First-principles data

Formula & System & Functional & Remark & Initial-state Ga 1s binding-energy shift (relative to its element's mean in the defect-free film) [eV] & Initial-state Ga 1s binding-energy shift (relative to the same atom without the defect) [eV] \\
\hline
amorphous InGaZnO_x (In/Ga/Zn molar ratio 4/2/3) & Ga atom (bonded to 4 O; 3.15 Å from the defect) at an O vacancy holding one H (charge -1; as H on metal; the missing O was bonded to 2 In and 1 Ga; nearest metals In at 1.9 Å, In at 2.1 Å, Ga at 2.9 Å, In at 3.1 Å and Ga at 3.2 Å) & r²SCAN & not checked against measurements; a learned potential made the glass; it may ionize in a larger cell; metals trap two of the electrons, and in HSE06 such forms are almost never as stable as charge +1; includes a lasting rearrangement of the glass; without the cell's charged background, about 0.2 eV higher per unit of positive charge; with the core hole its sign may differ & -0.11 & 0.00 \\
amorphous InGaZnO_x (In/Ga/Zn molar ratio 2/3/1) & Ga atom (bonded to 5 O; 3.41 Å from the defect) at interstitial H (charge -1; as H on metal; nearest metals Ga at 1.8 Å, In at 2.0 Å, Ga at 2.8 Å, Ga at 3.0 Å and Ga at 3.2 Å) & r²SCAN & not checked against measurements; a learned potential made the glass; usually not the lowest form at this charge; without the cell's charged background, about 0.2 eV higher per unit of positive charge; with the core hole its sign may differ & 0.21 & -0.03 \\
amorphous InGaZnO4 & Ga atom (bonded to 4 O; 3.50 Å from the defect) at an O vacancy (charge +2; the missing O was bonded to 1 In, 1 Ga and 2 Zn; nearest metals Ga at 2.0 Å, Zn at 2.1 Å, Zn at 2.2 Å, In at 2.4 Å and Ga at 3.5 Å) & r²SCAN & not checked against measurements; a learned potential made the glass; without the cell's charged background, about 0.2 eV higher per unit of positive charge; with the core hole its sign may differ & 0.22 & 0.17 \\
amorphous Ga-Zn oxide (Ga:Zn = 5:1) & Ga atom (neighbours O at 1.83, 1.85, 1.88 and 2.03 Å; nearest metal Ga at 3.01 Å; 2.77 Å from the defect) at an O vacancy (charge +2; the missing O was bonded to 3 Ga and 1 Zn; nearest metals Ga at 2.1 Å, Ga at 2.3 Å, Ga at 2.8 Å, Zn at 2.9 Å and Ga at 3.1 Å) & r²SCAN & not checked against measurements; a learned potential made the glass; includes a lasting rearrangement of the glass; without the cell's charged background, about 0.2 eV higher per unit of positive charge; with the core hole its sign may differ & 0.94 & 0.76 \\